Crystal & Space group & Functional & Remark & Maximum zone-center phonon frequency (no LO-TO splitting) [cm-1] \\
\hline
Heusler Ni2FeSi & Fm-3m & MACE-MPA-0 (machine-learned potential) & without LO-TO splitting & 258 \\